DFT results

formula & system & method & remark & ¹⁷O quadrupolar coupling constant C_Q [MHz] \\
\hline
amorphous gallium zinc oxide with an atomic Ga:Zn ratio of 2:1 & O atom (bonded to 2 Ga and 1 Zn; 2.81 Å from the defect) at an O vacancy holding one H (charge -1; as H on metal; the missing O was bonded to 2 Ga and 1 Zn; nearest metals Ga at 1.7 Å, Zn at 2.0 Å, Ga at 2.5 Å, Zn at 3.0 Å and Ga at 3.1 Å) & HSE06 on r2SCAN geometries & such values missed their lab check; a learned potential made the glass; metals trap two of the electrons & 5.33 \\